| formula | space group | system | theory | remark | result |
|---|---|---|---|---|---|
| ligand redistribution B(CH2CH3)(CH3)2(g) + Zn(C2H5)2(g) → B(CH2CH3)2(CH3)(g) + Zn(C2H5)(CH3)(g) | - | - | r2SCAN-D4//ωB97X-D3(BJ) | not checked against measurements | 298 K enthalpy of the transition structure for elementary step 1 of 2 on the singlet PES relative to infinitely separated reactants 7.6 kJ mol⁻¹ |
| bare Nb(110) facet | - | reaction WCl5 → WCl4* + Cl* (dissociative adsorption), surface supercell of 1.23 nm² | transition-state theory on r2SCAN+rVV10 | this method missed its lab check on barriers | log10(k/s⁻¹) from the adsorbed state at 100 °C 11.5; log10(k/s⁻¹) from the adsorbed state at 200 °C 11.7; log10(k/s⁻¹) from the adsorbed state at 300 °C 11.9; log10(k/s⁻¹) from the adsorbed state at 400 °C 12.0 |
| reaction IrCl(CO)3* → IrCl(CO)2* + CO* on Si-terminated IrSi(011) (axes b < a < c) precovered with 3.8 N(CH3)2 per nm² | - | A = 1.57 nm² | rev-vdW-DF2 | the saddle has no imaginary mode on a rigid slab | transition-state Ir–C bond length for the bond being broken 2.47 Å; q_Bader(ads) at the TS -1.53 e; ZPE(TS) − ZPE(reactant state) 0.00 eV |
| a-Ga-Zn-O (cation ratio Ga:Zn = 1:5) | - | O atom (bonded to 4 Zn; 3.14 Å from the defect) at an O vacancy (charge 0; the missing O was bonded to 1 Ga and 2 Zn; nearest metals Zn at 1.6 Å, Zn at 1.6 Å, Ga at 2.4 Å, Zn at 2.7 Å and Zn at 2.8 Å) | r2SCAN meta-GGA | not checked against measurements; a learned potential made the glass; with the core hole its sign may differ | initial-state O 1s core-level shift (CLS) from the mean O binding energy in the defect-free film -0.23 eV; initial-state contribution to the O 1s binding energy shift, referenced to the same atom with no defect present -0.16 eV |
| defect complex V_O + 2 H near the heterointerface of a monoclinic HfO2(001) film on amorphous SiO2 | - | 5.9 Å inside the m-HfO2 layer, measured from interface 1 | TASK | one site in one model; one charge is only metastable; the passivant doesn't stay bonded at the defect; its depth differs with its charge; the same calculation in HSE06 missed its lab check | CTL (+3/+2) relative to the m-HfO2 VBM -1.03 eV |
| amorphous Ta3N5 | - | reaction Ta-N + CH3OH → Ta-OCH3 + H-N of one molecule with one Ta-N bond, at one 1.98 Å bond picked for a low transition state, with the attacked Ta bonded to 5 N, and the leaving N to 3 Ta at angles of 95° and 159° to the bond | r2SCAN on r2SCAN+rVV10 geometries | barely checked against measurements; a learned potential made the glass; other bonds change too; probably about 0.2 eV too low, to judge by coupled cluster on molecules; the search is unsure in glasses with a metal; the attacked bond doesn't fully break | TS energy (relative to the isolated molecule and bare glass) 1.65 eV |
| wurtzite GaN | - | Pb dopant on a Ga site, charge 0, spin 1/2, about C3v symmetry, nucleus: N with 3 Ga at 1.92 Å and 1 Pb at 2.25 Å, with the most spin | r2SCAN on HSE06 geometries | in a test radical the isotropic part was over 25% off the all-electron value | ¹⁴N isotropic hyperfine coupling constant 59.3 MHz; ¹⁴N anisotropic hyperfine constant b (A∥ = a + 2b) 9.58 MHz |
| SiGeSeTe monolayer of the SnS structure type whose top side carries Si and Te and whose bottom side carries Ge and Se | - | uniform polarization switching, lattice not relaxed, at the highest-energy point of the path | r2SCAN+rVV10 | not checked against measurements | Ge–Te bond distance, Ge coordination number 5 2.68 Å; min. Ge-Se bond length (Ge CN 5) 2.74 Å; longest Ge-Se distance for 5-coordinate Ge 3.19 Å; Si–Se bond distance, Si coordination number 5 2.37 Å; min. Si-Te bond length (Si CN 5) 2.86 Å; longest Si-Te distance for 5-coordinate Si 3.10 Å |
| a-InGaZnO (In:Ga:Zn = 3:2:1) | - | In atom (bonded to 5 O and 1 H; to 6 O without the defect; 2.01 Å from the defect) at an O vacancy holding one H (charge -1; as H on metal; the missing O was bonded to 3 In; nearest metals In at 1.9 Å, In at 2.0 Å, In at 2.4 Å, In at 3.0 Å and Ga at 3.5 Å) | LAK on r2SCAN geometries | such values missed their lab check, which had only other elements; a learned potential made the glass; metals trap two of the electrons, and in HSE06 such forms are almost never as stable as charge +1 | ¹¹⁵In C_Q 250 MHz |
| LiF | Fm-3m | in shear on (110) along [1-10], other stresses relaxed | r2SCAN meta-GGA | past the first instability in r2SCAN | change in volume when sheared to 14% strain 2.8 %; change in volume when sheared to 17.5% strain 4.2 %; change in volume when sheared to 21% strain 6.0 %; change in volume when sheared to 24.5% strain 8.0 %; change in volume when sheared to 28% strain 10.1 %; change in volume when sheared to 31.5% strain 12.4 % |
| HCOOH(a) → HCOO(a) + H(a) on Ru(0001) precovered with 2.9 trimethylenemethane/nm² | - | 1.02 nm² cell, tmm: trimethylenemethane | harmonic transition-state theory on rev-vdW-DF2 | this method missed its lab check on clean surfaces' barriers; the barrier may be too high, as the path starts above the reactants' lowest state | log10(k1/s⁻¹), forward step, T = 200 °C 10.0; log10(k1/s⁻¹), forward step, T = 300 °C 10.7; log10(k1/s⁻¹), forward step, T = 400 °C 11.1; common logarithm of the rate constant of the back reaction in s⁻¹ per site, at 300 °C and unit coverages 1.9 |
| amorphous In-Ga-Zn oxide (In:Ga:Zn = 10:1:1) | - | In atom (bonded to 6 O; 3.84 Å from the defect) at an O vacancy with one H 2.7 Å away (charge -1; as H on metal; the missing O was bonded to 3 In; the metals nearest to the vacant site are Ga at 1.6 Å, In at 2.1 Å, In at 2.1 Å, In at 2.2 Å and In at 3.9 Å) | HSE06 on r2SCAN geometries | such values missed their lab check, which had only other elements; a learned potential made the glass; it may ionize in a larger cell; metals trap two of the electrons, and in HSE06 such forms are almost never as stable as charge +1 | ¹¹⁵In C_Q 183 MHz |
| RuAl | Pm-3m | randomly placed Re atoms on Al sites, 11.8 per 100 lattice sites, or 24% of the Al sites | DFT (PBEsol) | - | typical spacing from one rhenium atom to the closest other rhenium atom 2.82 Å; typical nearest-neighbor distance from Re to Al 2.97 Å; typical nearest-neighbor distance from Re to Ru 2.55 Å; typical spacing from one aluminum atom to the closest other aluminum atom 2.93 Å; typical nearest-neighbor distance from Al to Ru 2.56 Å; typical spacing from one ruthenium atom to the closest other ruthenium atom 2.94 Å |
| clean (100)-oriented tungsten surface | - | one impact of a neutral 25 eV He atom, normal impact, in-plane distance from the aim point 1.63 Å for outermost-layer W and 1.06 Å for W at depth 1.5 Å, sample at 0 K, depths referenced to the topmost host atom, negative outward | r2SCAN molecular dynamics | the slab is thin for this impact; one trajectory, not a mean | depth of the projectile at t = 379.9 fs 8.12 Å |
| N2TaTi | No. 141 | Zn diffusing interstitially, ordered alloy | PBEsol on r2SCAN geometries | not checked against measurements | migration energy along [100] 0.70 eV; migration energy for three-dimensional diffusion 0.80 eV; highest saddle-point energy along the Zn diffusion path relative to bulk Zn 9.98 eV |
| gaseous ZnCl(NH2) | - | name: amidochlorozinc | binary-encounter-Bethe (BEB) theory on G0W0 levels//ωB97X-D3(BJ) | not checked against measurements | total electron-impact ionization cross section at 10 eV 0.0112 Å²; total electron-impact ionization cross section at 12 eV 0.292 Å²; total electron-impact ionization cross section at 15 eV 1.40 Å²; total electron-impact ionization cross section at 20 eV 3.29 Å²; total electron-impact ionization cross section at 30 eV 5.98 Å²; total electron-impact ionization cross section at 50 eV 8.33 Å² |